HSE06 hybrid DFT predicts that Te2Ta2O9 [Fdd2, No. 43] has a computed direct gap E_g,dir of 4.341 eV.
DFT (PBE) gives FeCoPtNi [Pmmm, No. 47] (+1.5% biaxial (001) strain at constant perpendicular cell length) an average nearest-neighbour interatomic distance of 2.622 Å, a smallest first-neighbour distance of nickel of 2.622 Å and a longest Ni bond length in the first coordination shell of 2.635 Å.
PBE+D3 predicts that GeSi2N4 [P21/m, No. 11] (+1.6% biaxial (001) strain at constant perpendicular cell length) has a harmonic average of the effective mass of holes over crystal directions of 1.110 m0.
DFT (PBEsol) gives NdFeNi4 [P-6m2, No. 187] a volume per atom of 13 Å^3/atom.
DFT (PBE) gives FeBi2SnO6 [R3, No. 146] an electronic DOS in a window of about ±0.2 eV centered on the Fermi energy of 0.280 states/eV per atom, a spin polarisation near the Fermi level of -100 % and a largest atomic spin magnetic moment of 3.566 Bohr magnetons.
PBE+rVV10L predicts that Sr2TiNbO6 [P4/mmm, No. 123] (remark: doubtful: it includes the strain energy of another functional's geometry) has a heat of formation of -3.0 eV per atom.
HSE06 hybrid DFT gives GeSn3O8 [Pmmm, No. 47] a computed direct gap E_g,dir of 2.508 eV.
PET-OMat-S (machine-learned potential) predicts that Cs2PbHgBr6 [P4/mmm] has a Voigt–Reuss–Hill shear modulus of 8.11 GPa, a modulus of elasticity (Hill average) of 21.36 GPa, an elastic tensor component C11 of 38.37 GPa, an elastic tensor component C12 of 8.04 GPa, an elastic tensor component C13 of 10.73 GPa and an elastic tensor component C33 of 39.32 GPa.